compound; symmetry; case; method; remark; charge-state transition level (+2/0) referenced to the VBM [eV]
In3AlAs4 (indium aluminum arsenide); #215; silicon at an interstitial site, alloy with ordered site occupancies; G₀W₀@r2SCAN + r2SCAN+rVV10 relaxation energies; "a lower state may be missing; spin-orbit coupling matters here, and is left out; not converged with the cell's size; not checked against measurements"; 1.01